Computed values

Compound, Space group, Method, Result
Zn₂MnTa₂O₈, C2/c, r2SCAN+U, pressure coefficient of the band gap dE_g/dP -37.0 meV/GPa; calculated hydrostatic deformation potential of the gap (dE_g/dlnV) 5.30 eV; calculated hydrostatic deformation potential of the lowest direct gap (dE/d ln V) 5.59 eV; d ln M/d ln V 0.10; K 143 GPa
clinopyroxene LiGe₂VO₆, -, r2SCAN+U, pressure coefficient of the band gap dE_g/dP -4.8 meV/GPa; calculated hydrostatic deformation potential of the gap (dE_g/dlnV) 0.49 eV; calculated hydrostatic deformation potential of the lowest direct gap (dE/d ln V) 0.43 eV; d ln M/d ln V 0.16; K 103 GPa
CoCrV₄O₁₂, P1, r2SCAN+U, pressure coefficient of the band gap dE_g/dP -4.9 meV/GPa; calculated hydrostatic deformation potential of the gap (dE_g/dlnV) 0.35 eV; calculated hydrostatic deformation potential of the lowest direct gap (dE/d ln V) 0.44 eV; d ln M/d ln V 0.13; K 72.1 GPa
C14H24Cl12MnN8Nb6, Fm-3m, r2SCAN+rVV10, pressure coefficient of the band gap dE_g/dP -289 meV/GPa; calculated hydrostatic deformation potential of the gap (dE_g/dlnV) 9.06 eV; calculated hydrostatic deformation potential of the lowest direct gap (dE/d ln V) 8.98 eV; d ln M/d ln V -0.04; K 31.4 GPa
Sr₁₄Sn₃As₁₂, R3, r2SCAN+rVV10, pressure coefficient of the band gap dE_g/dP 10.4 meV/GPa; calculated hydrostatic deformation potential of the gap (dE_g/dlnV) -0.44 eV; calculated hydrostatic deformation potential of the lowest direct gap (dE/d ln V) -0.26 eV; K 42.5 GPa
CaMn5Cl12, C2/m, r2SCAN+U+rVV10, pressure coefficient of the band gap dE_g/dP -66.6 meV/GPa; calculated hydrostatic deformation potential of the gap (dE_g/dlnV) 1.33 eV; d ln M/d ln V 0.01; K 19.9 GPa
KLiSe, P4/nmm, DFT-r2SCAN, pressure coefficient of the band gap dE_g/dP 160 meV/GPa; calculated hydrostatic deformation potential of the gap (dE_g/dlnV) -4.24 eV; calculated hydrostatic deformation potential of the lowest direct gap (dE/d ln V) -4.42 eV; K 26.4 GPa
BaCu₂F₈, C2, DFT-r2SCAN, pressure coefficient of the band gap dE_g/dP -125 meV/GPa; calculated hydrostatic deformation potential of the gap (dE_g/dlnV) 3.64 eV; calculated hydrostatic deformation potential of the lowest direct gap (dE/d ln V) 3.47 eV; K 29.2 GPa